Simulation summary

alpha-Al2O3 (R-3c), Zn on Al's site next to a vacancy of Al, charge -1, spin 3/2, about C1 symmetry, nucleus: O with 2 Al at 1.85 to 1.91 Å and 1 Zn at 2.14 Å, 3.12 Å from the atom with the most spin; HSE06 (remark: the ground state is unsure); oxygen-17 hyperfine interaction tensor eigenvalue closest to zero: 21.8 MHz; intermediate-magnitude principal value of the ¹⁷O hyperfine tensor: 23.6 MHz; ¹⁷O A-tensor eigenvalue of largest magnitude: -93.0 MHz; core-polarisation term of the isotropic ¹⁷O HFCC: 33.0 MHz
amorphous Si3N4 with 4.3 NH2 and 4.3 NH per nm², band of the antisymmetric Hf-Cl stretch of Cl bonded to Hf (mixed with the Hf-N stretch of NH2 bonded to Hf and Si; one mode per cell) at the reacting site after the step N-H* + HfCl4 → N-HfCl3* + HCl, 1.2 nm² cell; rev-vdW-DF2 (remark: such values missed their lab check in r2SCAN+rVV10; one small patch, and a learned potential made the glass; the product may have lower forms; less sure, as it couples to atoms that were held); harmonic frequency ω: 349 cm^-1
a-In-Zn-O (cation ratio In:Zn = 2:1), O atom (bonded to 3 In and 1 Zn at 1.97 to 2.28 Å), no defects, quench #8; HSE06 on r2SCAN geometries (remark: such values missed their lab check; a learned potential made the glass); ¹⁷O QCC (C_Q): -2.15 MHz
reaction Rh(cyclo[CH2CH2CHCHCH2CHCHCH])(acac)* → Rh(acac)* + cyclo[CH2CH2CHCHCH2CHCHCH]* on Rh(100), acac: acetylacetonate; RPBE//rev-vdW-DF2 (remark: this method puts whole depositions too far uphill); reaction energy at infinite separation of the adsorbed species: -0.29 eV
AlN, calcium–vacancy complex (CaAl–VAl), total magnetic moment 1 μB for q = +1 and 0 μB for q = 0; r2SCAN + one-dimensional multiphonon theory with HSE06 coupling (remark: the same atoms are lower as another defect; such values missed their lab check badly, and real capture can be far faster); hole capture cross section by direct multiphonon emission at 300 K for the defect in charge state 0: 4.6e-18 cm²
GaAs, nitrogen–sulfur complex (NAs–SAs), charge 0, spin 1/2, about Cs symmetry, nucleus: Ga with 1 S at 2.42 Å and 3 As at 2.44 to 2.45 Å, 4.46 Å from the atom with the most spin; HSE06 (remark: this charge is never the stable one; probably depends on the cell's size); net unpaired spin inside the atomic Voronoi polyhedron: 0.029 electrons; s-projected spin magnetization within the atom's PAW sphere: 0.011 electrons; p-orbital spin population in the atom's PAW sphere: 0.012 electrons; d-orbital spin population in the atom's PAW sphere: 0.002 electrons
substitutional OH at the Te site in a freestanding GaTe monolayer; dielectric-dependent range-separated hybrid r2SCAN; q_max (stable charge states): 1 e; lowest stable charge state: -1 e
amorphous In-Ga-Zn-O (In:Ga:Zn = 10:1:1), O atom (bonded to 4 In at 2.09 to 2.28 Å), no defects, quench #7; HSE06 on r2SCAN geometries (remark: such values missed their lab check; a learned potential made the glass); ¹⁷O QCC (C_Q): 2.41 MHz
Ge(100)-(2×1), with one OH and one H on each dimer, and every OH on the same side of the row, reacted BCl3 (split into BCl2HO (with OH from the slab, with no bond to the surface) and Cl (on Ge)), coverage 0.78 per nm²; r2SCAN on r2SCAN+rVV10 geometries (remark: other products may be lower); E_vac(with adsorbate) − E_vac(without adsorbate): 0.66 eV
Si at the coincidence interface of Ru(0001) with two sheets of graphene, one solute atom per 0.82 nm², matched at 13:16 surface cells, rotated by 13.9°, graphene strained by -1% and -1%; r2SCAN+rVV10 (remark: not checked against measurements; an idealized interface, with no sites tried inside the graphene); free-surface segregation energy from a substitutional site in bulk Ru (negative if bound) (solute on the graphene fracture surface): 4.72 eV
fluorinated monoclinic HfO2(-111), with 18.3 F per nm², surface F atom (bonded to 2 Hf; 0.3 Å below the adsorbate-free surface's top heavy atom; one of 2 alike) beside intact adsorbed TaCl5, coverage 0.76 per nm²; HSE06 ΔSCF on r2SCAN+rVV10 geometries (remark: its lab check passed, but had no case like this; the surface is metastable, as it has a lower form; partly dissociated, with a bond stretched by over 18%; a bond of the surface opens); E_B(F 1s) (adsorbate-free surface E_vac = 0, calibrated to one experimental line): 692.17 eV
Co (P6_3/mmc, #194), constant hydrostatic P = −2 GPa, tension ∥ [0001], other σ_ij relaxed, σ and ε referenced to the state under P alone; RPBE (remark: past the first instability in PBEsol); true tensile stress σ at ε = 12.5%: 25.3 GPa; true tensile stress σ at ε = 15%: 27.5 GPa; true tensile stress σ at ε = 17.5%: 29.0 GPa; true tensile stress σ at ε = 20%: 29.9 GPa; true tensile stress σ at ε = 22.5%: 30.4 GPa; true tensile stress σ at ε = 25%: 30.4 GPa
amorphous In-Ga-Zn-O (In:Ga:Zn = 1:1:2), Ga atom (bonded to 4 O; 3.81 Å from the defect) at an O vacancy holding one H (charge -1; as H on metal; the missing O was bonded to 2 Ga and 1 Zn; nearest metals Ga at 1.5 Å, Ga at 1.7 Å, Zn at 2.1 Å, Zn at 3.2 Å and Zn at 3.4 Å); r2SCAN (remark: not checked against measurements; a learned potential made the glass; metals trap two of the electrons, and in HSE06 such forms are almost never as stable as charge +1; without the cell's charged background, about 0.2 eV higher per unit of positive charge; with the core hole its sign may differ); Ga 1s binding energy shift in the initial-state approximation, relative to the Ga mean in the pristine film: -0.41 eV; Ga 1s BE shift (initial state only, same atom, defective minus pristine): -0.01 eV
transfer of one hydrogen atom from AlH(CH3)2* to the surface, leaving Al(CH3)2*, on Cl-modified NiAl(110) (Al/Ni-terminated, 7.5 preadsorbed Cl/nm²), supercell area of 0.94 nm²; RPBE//rev-vdW-DF2 (remark: the layer rearranges into a higher form than its reference, and a lower one may exist; the saddle has no imaginary mode on a rigid slab; the saddle is mainly another motion than the bond's breaking); reaction barrier measured from the adsorbed reactant: 0.14 eV; activation energy of the reverse reaction from the separately adsorbed products: 0.32 eV
amorphous In-Ga-Zn-O (In:Ga:Zn = 5:1:6), O atom (bonded to 2 In and 2 Zn at 1.93 to 2.19 Å), no defects, quench #6; r2SCAN (remark: such values missed their lab check; a learned potential made the glass); ¹⁷O QCC (C_Q): 1.52 MHz; asymmetry parameter η of the electric field gradient tensor: 0.53
polar orthorhombic (Pca21) Hf0.5Zr0.5O2 with Y on 6.25% of the cation sites and Ta on 6.25% of the cation sites, (001) film at +2% biaxial strain, one quasi-random Hf14Zr14Y2Ta2O64 cell; r2SCAN+rVV10; mean Zr bond length: 2.157 Å